Calculated properties

Within HSE06 hybrid DFT, an yttrium substitutional on germanium in quartz-type GeO₂ (charge +1, spin 1, about C1 symmetry, nucleus: O with 1 Ge at 1.78 Å, with the most spin) (remark: a lower, rearranged state exists; the ground state is unsure) is found to have an isotropic ¹⁷O hyperfine coupling a of -21.6 MHz, an axial ¹⁷O hyperfine coupling b (A∥ = a + 2b) of -67.9 MHz, a quadrupole coupling eQVzz/h of ¹⁷O of -14.5 MHz, a field-gradient asymmetry η of 0.86, a net spin on the atom (in its Voronoi cell) of 0.967 electrons and a net s spin on the atom (in its PAW sphere) of 0.012 electrons.
Within r2SCAN meta-GGA, a germanium substitutional on silicon paired with a carbon substitutional on nitrogen in β-Si₃N₄ (global-minimum configuration found for each charge state) (remark: not checked against measurements) is found to have a lowest principal value of the elastic dipole (positive if it expands the crystal) (charge -1, Fermi level at the valence band top) of 6.5 eV, a middle principal value of the elastic dipole (positive if it expands the crystal) (charge -1, Fermi level at the valence band top) of 14.6 eV and a highest principal value of the elastic dipole (positive if it expands the crystal) (charge -1, Fermi level at the valence band top) of 15.9 eV.
A Ga atom (with a share of the trapped electrons; neighbours O at 1.95, 1.98, 2.05 and 2.15 Å; nearest metal Zn at 2.75 Å; 1.56 Å from the defect) at an O vacancy with one H 3.0 Å away (charge -1; as H on metal; the missing O was bonded to 1 Ga and 2 Zn; the metals nearest to the vacant site are Ga at 1.6 Å, Zn at 1.7 Å, Zn at 2.0 Å, Zn at 3.0 Å and Zn at 3.2 Å) in amorphous In-Ga-Zn-O (In:Ga:Zn = 5:1:3) was studied in HSE06 ΔSCF on r2SCAN geometries (remark: not checked against measurements; a learned potential made the glass; it may ionize in a larger cell; metals trap two of the electrons, and in HSE06 such forms are almost never as stable as charge +1; without the cell's charged background, about 0.2 eV higher per unit of positive charge), where its core-level Ga 2p binding-energy shift (relative to its element's mean in the defect-free film) equals -0.19 eV.
An H atom (neighbours In at 1.75 Å (which has 4 O); nearest O at 2.59 and 2.73 Å; H at 2.29 Å) at two interstitial H from a split H2 (charge 0; as one H on metal and a hydroxyl; the metals nearest to either H are In at 1.7 Å, Zn at 2.5 Å, Ga at 2.6 Å, In at 2.6 Å and Ga at 3.0 Å) in amorphous In-Ga-Zn-O (In:Ga:Zn = 2:1:1) was studied in LAK on r2SCAN geometries (remark: such values missed their lab check, which had only other elements; a learned potential made the glass; the structure isn't a minimum in HSE06), where its quadrupole coupling C_Q of ²H equals 0.056 MHz and its field-gradient asymmetry η equals 0.10.